HISS predicts that Cu on Ga's site near the interface of amorphous Al2O3 on amorphous InGa3Zn2O8 (0.4 Å into the amorphous InGa3Zn2O8 from interface 1, at a site bonded to 4 O) (remark: one site in one model; a metastable level in HSE06; includes a wider rearrangement of the stack; not converged with the cell's size; its depth differs with its charge) has a trap energy ET − EV for the +3/0 transition, with respect to the a-InGa₃Zn₂O₈ valence band of 1.46 eV and a trap energy ET − EV for the +2/+1 transition, with respect to the a-InGa₃Zn₂O₈ valence band of 2.02 eV.